## HfZrO4 (Pc), Al on Hf's site next to Sc on Hf's site, polar orthorhombic phase, Hf and Zr in alternate (001) planes, charge -1, spin 1/2, about C1 symmetry, nucleus: Hf with 7 O at 2.03 to 2.31 Å, 4.81 Å from the atom with the most spin
HSE06 results
remark: this charge is never the stable one; the isotropic part lacks core polarization
¹⁷⁷Hf HFC principal value A_ii (lowest in magnitude): 2.13 MHz
intermediate-magnitude principal value of the ¹⁷⁷Hf hyperfine tensor: 2.14 MHz
¹⁷⁷Hf principal hyperfine coupling constant (largest in magnitude): 3.53 MHz

## HfO2 (Pca21), F on O's site next to interstitial H, charge -1, spin 1/2, on the O site with 3 Hf at a mean 2.10 Å, about C1 symmetry, nucleus: Hf with 1 H at 1.98 Å, 6 O at 2.07 to 2.58 Å and 1 F at 2.54 Å, with the most spin
HSE06 results
remark: hardly checked against measurements for such a metal; this charge is never the stable one; the electron may be partly the host's own; the orbital term is left out, and may be large; the isotropic part lacks core polarization
¹⁷⁷Hf HFC principal value A_ii (lowest in magnitude): 32.0 MHz
intermediate-magnitude principal value of the ¹⁷⁷Hf hyperfine tensor: 35.6 MHz
¹⁷⁷Hf principal hyperfine coupling constant (largest in magnitude): 52.1 MHz

## HfSiO₄ (I4₁/amd, No. 141), F-vacancy pair (F_O–V_Hf), charge 0, spin 1/2, about C1 symmetry, nucleus: Hf with 8 O at 2.11 to 2.27 Å, 4.59 Å from the atom with the most spin
HSE06 results
remark: this charge is never the stable one; the isotropic part lacks core polarization
¹⁷⁷Hf HFC principal value A_ii (lowest in magnitude): -1.28 MHz
intermediate-magnitude principal value of the ¹⁷⁷Hf hyperfine tensor: -1.34 MHz
¹⁷⁷Hf principal hyperfine coupling constant (largest in magnitude): -1.47 MHz

## A-type La₂O₃, Hf-vacancy pair (Hf_La–V_O), charge 0, spin 1/2, on the O site with 4 La at a mean 2.39 Å, about Cs symmetry, nucleus: Hf with 4 O at 2.04 to 2.19 Å, part of the defect, 3.49 Å from the atom with the most spin
HSE06 results
remark: hardly checked against measurements for such a metal; this charge is never the stable one; the isotropic part lacks core polarization
¹⁷⁷Hf HFC principal value A_ii (lowest in magnitude): -106 MHz
intermediate-magnitude principal value of the ¹⁷⁷Hf hyperfine tensor: -112 MHz
¹⁷⁷Hf principal hyperfine coupling constant (largest in magnitude): -115 MHz